compound & symmetry & case & method & remark & electron effective mass m* [m₀] \\
\hline
S$_{2}$Se$_{2}$SrY$_{2}$ & P2/m, No. 10 & 1/1 SL & r²SCAN & doubtful & 0.45 \\
AlAsCsH & P3m1, No. 156 & - & DFT-LDA & - & 0.21 \\
NiO$_{4}$Pt & P$\bar{3}$m1, No. 164 & 1/1 SL & r²SCAN & - & 1.16 \\
BeCdMgSSe$_{2}$ & Pmm2, No. 25 & 1/1 SL & HSE & - & 0.21 \\
GeO$_{4}$Ti & P2$_{1}$, No. 4 & 4/4 SL & r²SCAN & - & 3.52 \\
Be8CoIrAl2 & P-4m2 & 1 + 1 superlattice & r²SCAN & doubtful & 0.21 \\
Br$_{6}$GeLiNaPb & R3, No. 146 & - & GAM & - & 0.73 \\
H$_{2}$In$_{2}$SSe & Pm, No. 6 & 2/2 SL & MS0 & - & 0.31 \\
Bi$_{2}$LuO$_{8}$Y & C2, No. 5 & 1/1 SL & r²SCAN & - & 0.32 \\
As$_{2}$CCsK & Cm, No. 8 & 1/1 SL & HSE & doubtful & 0.96 \\
CaIrO3-type magnesium metasilicate & - & - & mBJ & - & 0.42 \\
Cd$_{5}$Se$_{2}$Te$_{4}$Zn & P3m1, No. 156 & - & SCAN+rVV10 & - & 0.08 \\
BiInO$_{8}$V$_{2}$ & I$\bar{4}$, No. 82 & 1/1 SL & LDA+U & - & 1.34 \\
ordered InAl$_{0.5}$Ga$_{0.5}$Se$_{3}$ & R3m, No. 160 & 2/2 SL & r²SCAN+D3(BJ) & - & 0.17 \\
Ga$_{2}$Se$_{2}$Te & I4$_{1}$md, No. 109 & - & GGA-PBEsol & - & 0.35 \\
ordered AlSb$_{0.5}$As$_{0.5}$ & P$\bar{4}$2$_{1}$m, No. 113 & 2/2 SL & r²SCAN+D4 & - & 0.26 \\